Calculated properties

| crystal | space group | case | theory | remark | result |
|---|---|---|---|---|---|
| shandite-type Pd₃Tl₂S₂ | - | - | PBEsol, fully quasi-harmonic | - | full-QHA αV/3 at 300 K (PBEsol) 22.6 ppm/K |
| monoclinic K₂CaZrO₄ | C2/m, monoclinic | - | r2SCAN meta-GGA | - | εs 18 |
| TiTaRe2 | Fm-3m | - | r2SCAN meta-GGA | - | heat of formation -0.5 eV/atom |
| trigonal K₃Au₄Zn₅ | P3̄m1, trigonal | - | r2SCAN+rVV10 | - | average volume per atom 25 Å³ per atom |
| trigonal K₂PdC₂ | P3̄m1, trigonal | - | r2SCAN meta-GGA | - | net magnetization 0.0 μB/atom |
| cubic NbTc₂Ge | Fm3̄m, cubic | - | DFT (PBEsol) | - | line resistivity at 8 nm linewidth and 300 K (square cross-section) 25.9 μΩ-cm |
| orthorhombic H₂Si₂O | Pmmn, orthorhombic | - | r2SCAN+rVV10 | - | heat of formation -0.7 eV/atom |
| ThTcSi | P4/nmm | - | DFT (PBEsol) | - | line resistivity at 8 nm linewidth and 300 K (square cross-section) 58.9 μΩ-cm |
| rhombohedral NpSbO₆ | R3̄, rhombohedral | - | DFT (PBEsol) | - | net magnetization 0.0 μB/atom |
| cubic CaGa | Pm3̄m, cubic | - | r2SCAN meta-GGA | - | heat of formation -0.5 eV/atom |
| tetragonal ditantalum silicide (Ta₂Si) | I4/mcm, tetragonal | - | r2SCAN+rVV10, from the optical spectrum | - | ωp,intra 3.66 eV |
| trigonal cesium tellurite (Cs₂TeO₃) | P321, trigonal | - | r2SCAN meta-GGA | - | heat of formation -1.6 eV/atom |
| tetragonal Sc₂AuSi₂ | I4/mmm, tetragonal | element: Au | PBEsol, harmonic | - | PBEsol frequency of the lowest zone-center optical mode (imaginary given as negative) 92 cm^-1; PBEsol maximum zone-center phonon frequency without the nonanalytic term 383 cm^-1; PBEsol frequency of the softest cell-doubling mode (negative values denote imaginary modes) 38 cm^-1; largest imaginary phonon frequency from PBEsol (shown as negative, 0 if none) 0 cm^-1; maximum phonon frequency (PBEsol) 411 cm^-1; average phonon frequency (PBEsol) 190 cm^-1 |
| trigonal Y₂Pa₂CH₃ | P3m1, trigonal | - | r2SCAN meta-GGA | - | average volume per atom 16 Å³ per atom |
| orthorhombic LiN | Pmmm, orthorhombic | - | anisotropic Eliashberg theory in PBEsol | - | anisotropic Eliashberg Tc 0.0 K |
| Ta3W5ReRu | P4mm | wavelength: 633, thickness: 10 | PBE, from the optical spectrum | - | ωp,intra 3.92 eV |
| BaB4O7 | R-3 | - | r2SCAN+rVV10 | - | average volume per atom 12 Å³ per atom |
| BaPt2Cd2 | I4/mmm | - | r2SCAN meta-GGA | - | average volume per atom 24 Å³ per atom |
| RbKSe | P-62m | - | r2SCAN+rVV10 | without LO-TO splitting | highest Γ-point phonon frequency 143 cm^-1 |
| orthorhombic Zr₂PdN | Cmcm, orthorhombic | - | DFT (PBEsol) | - | heat of formation -1.3 eV/atom |
| monoclinic La₆B₂C₃Br₃ | P2/m, monoclinic | - | r2SCAN, from the Fermi surface | - | ⟨ωp⟩ 2.19 eV |
| tetragonal RbIn₄Br₅ | P4/mmm, tetragonal | - | r2SCAN+rVV10, averaged at 300 K | - | avg. mh* 0.58 m₀ |
| trigonal BiScWO₆ | P3, trigonal | - | the Bethe-Salpeter equation (on r2SCAN's bands) | - | BSE binding energy of the lowest singlet exciton 0.320 eV; energy offset ΔE of the lowest optically bright exciton from the lowest singlet state 0.000 meV; total oscillator strength of the first bright excitonic transition 0.65 per nm³; oscillator strength of the first bright exciton along its strongest polarization direction 1.0 per nm³; E(S1) − E(T1) 78.7 meV |
| beta-gallium(II) sulfide | P6₃/mmc, hexagonal | - | PBEsol, with HSE06's band energies | - | share of electron resistivity from LA and TA phonon scattering (nearest 5%) 10 %; basal-plane electron mobility 100 cm2/V·s |
| C15 CaPt₂ | - | - | r2SCAN meta-GGA | - | r2SCAN resistivity of a square wire of width 8 nm at 300 K 40.6 μΩ-cm |
| orthorhombic Li₂MgTeBr₂ | Cmc2₁, orthorhombic | - | r2SCAN+rVV10 | - | calculated energy gap 3.0 eV |
| BaHBr | P4/nmm | - | r2SCAN+rVV10 | - | pressure dependence of the mean index of refraction d⟨n⟩/dP 17.10 10⁻³ per GPa; highest photoelastic stress coefficient 6.92 per TPa; maximum acousto-optic figure of merit M2 for longitudinal waves 13.41 10⁻¹⁵ s³/kg; highest value of the Brillouin figure n⁷p²/(ρv) 210 10⁻⁹ m² s/kg |
| monoclinic Ba₆AgInN₂ | Cm, monoclinic | - | r2SCAN meta-GGA | - | average volume per atom 36 Å³ per atom |
| Li2MgCd | Fm-3m | - | r2SCAN, for the best-conducting or the mean polarisation | - | lowest plasmon energy for the electric field along the most conductive direction or averaged over directions 8.81 eV |
| hexagonal Ni₃In₂Ga | P6/mmm, hexagonal | - | r2SCAN meta-GGA | - | net magnetization 0.0 μB/atom |
| ThBi | Cmcm | - | r2SCAN meta-GGA | - | average volume per atom 33 Å³ per atom |
| orthorhombic lithium zinc bromide (Li₂ZnBr₄) | Pmn2₁, orthorhombic | - | r2SCAN, of the electrons alone, at long wavelengths | - | refractive index anisotropy (Δn) 0.015; refr. index 1.727 |